DFT results

formula; space group; system; functional; result
tetragonal Ca2IrGaN; P4/mmm, No. 123; -; DFT (LDA); density of states N(E) averaged over approximately E_F ± 0.4 eV 0.446 states/eV per atom
Ta3AlC2 MAX phase; -; under uniaxial strain of +1.5% in the [1-100] direction, other dimensions fixed; DFT (r2SCAN); "density of states N(E) averaged over approximately E_F ± 0.4 eV 0.189 states/eV per atom; strain-induced change in total energy 4.207 meV/atom; uniaxial stress (+ tensile, − compressive) 6.724 GPa"